Crystal, Space group, System, Functional, Result
SnCrRbSe4, P1, "P1-ordered, unlike-pair fraction 67%", PBE0, net magnetic moment μ 0.4 μB/atom
VNbI6, P-31m, +1.5% axial strain in the [11-20] direction, LDA, electronic DOS in a window of about ±0.2 eV centered on the Fermi energy 0.812 states/eV per atom; spin polarization P close to the Fermi level 71.63 %; largest single-site spin moment (m_max) 2.031 μ_B